cubic YMg(100)/tetragonal AlInAs₂(001) [zincblende (100)] interface by r2SCAN+rVV10 (remark: this method failed a lab check: work of separation) → separation work 2.50 J/m^2
AuCu3-type TmIn₃(111)/fcc Cu(111) interface by r2SCAN+rVV10 → separation work 2.50 J/m^2, minimum atom–atom distance between film and substrate 2.59 Å, contact potential difference V_CPD -0.846 eV
orthorhombic AgCu₂PS₄(110)/cubic ScPtSb(100) interface by r2SCAN+rVV10 → separation work 0.731 J/m^2, minimum atom–atom distance between film and substrate 2.40 Å, interfacial dipole energy 0.0352 eV
a-ZrO₂/CaCd interface by r2SCAN with HSE06 band edges (remark: a learned potential made the glass; doubtful) → hole injection barrier 4.36 eV
MoS₂/PtSTe vdW heterojunction by r2SCAN+rVV10 → interlayer binding energy 16.4 meV/Å², vertical distance between the layers 3.63 Å, interface dipole potential step 0.171 eV
fcc Ag(111)/monoclinic Ca₃V₂O₈(112̄) interface by r2SCAN+rVV10 → minimum atom–atom distance between film and substrate 2.36 Å, interfacial dipole energy 0.571 eV
Pnma Ca2Si(100) on P63/mmc WSe2(0001) by r2SCAN+rVV10 → separation work 0.576 J/m^2, minimum atom–atom distance between film and substrate 2.94 Å, interfacial dipole energy -1.49 eV
TiSi₂ contact on InAlAs₂(110) by r2SCAN with HSE06 band edges (remark: this method failed a lab check: a barrier's change between two contacts on one III–V crystal; this method failed a lab check: a barrier's change between two nitrides or other such compounds on Si or Ge) → electron injection barrier 0.544 eV, hole injection barrier 0.816 eV
trigonal La₂O₃(0001)/X₁-La₂SiO₅(100) interface by r2SCAN+rVV10 → separation work 1.08 J/m^2, minimum atom–atom distance between film and substrate 2.34 Å, interfacial dipole energy 1.08 eV
bcc Na(110)/rhombohedral PdCoO₂(011̄2) interface, lattice match 2 by r2SCAN+rVV10 → separation work 1.54 J/m^2, minimum atom–atom distance between film and substrate 2.31 Å, contact potential difference V_CPD -2.06 eV
cubic ZnS(110) on top of cubic CeO₂(110) by r2SCAN+rVV10 with HSE06 band edges → valence band discontinuity ΔEv (positive if higher in ZnS) 1.76 eV, conduction band discontinuity ΔEc (positive if higher in ZnS) 1.69 eV
Sc₂MgGa₂ (P4/mbm) by r2SCAN with HSE06's edges → electron Schottky barrier at the interface with GaN(101̄0) from r2SCAN using HSE06 band edges 1.03 eV, hole injection barrier EF − E_VBM at the junction with GaN(101̄0) (r2SCAN, HSE06-corrected band edges) 2.17 eV
Y₆Al₂N (Fm3̄m) by r2SCAN meta-GGA → crystal density 4.50 g/cm^3, E_hull (compound itself excluded from the hull) 76 meV per atom, cohesion energy 4.70 eV atom⁻¹, total density of states (TDOS) at EF 0.84 per eV per atom
bcc Cs(110)/fcc Cu(111) interface, lattice match 3 by r2SCAN+rVV10 → separation work 0.984 J/m^2, minimum atom–atom distance between film and substrate 3.22 Å, contact potential difference V_CPD -2.83 eV
orthorhombic Si₂N₂O(110)/tetragonal Li₂CN₂(101) interface by r2SCAN+rVV10 → separation work 1.81 J/m^2, minimum atom–atom distance between film and substrate 1.78 Å, interfacial dipole energy 1.66 eV
tetragonal WO₃(001)/orthorhombic BaAu₂P₄(001) interface by r2SCAN+rVV10 → minimum atom–atom distance between film and substrate 1.59 Å